Simulation summary

## Pt1 Rh1 Zn2 (Fm$\bar{3}$m), reaction: release_Zn
the RPA on a reaction (on r²SCAN's orbitals) results
energy to give off solid Zn by the RPA: 1.01 eV per Zn atom